r²SCAN run on Al2O3: α-Al2O3 with 1 O and 1 H added, in charge state −1, structure cdbc1c finished: energy change from the start = -1.47 eV
PBEsol run on MoS2: monolayer MoS2 with 1 C added and 2 S removed, structure 081c3b finished: energy change from the start = -0.09 eV
r²SCAN run on SiC: 4H-SiC with 1 N added, and 1 C and 1 Si removed, in charge state −1, structure 847cdf finished: energy change from the start = -2.87 eV
r²SCAN run on Si: the Si(001) surface with 2 F and 2 O added, structure 9c992d finished: energy change from the start = -1.37 eV
r²SCAN run on ML InSe structure no. 352945 (additional atoms: 3 O, 1 Se) finished: energy change from the start = -0.61 eV
r²SCAN run on TiN: the TiN(001) surface with 2 O, 1 W and 3 H added, structure 8e690c finished: energy change from the start = -9.79 eV
PBEsol run on SiO2: α-quartz with 1 F, 2 Ge and 2 O added, and 2 Si removed, in charge state −1, structure 9e20cc finished: energy change from the start = -1.39 eV
PBEsol run on HfO2: polar orthorhombic HfO2 with 1 Si added, and 1 Hf and 2 O removed, in charge state +2, structure 48ef60 finished: energy change from the start = -0.21 eV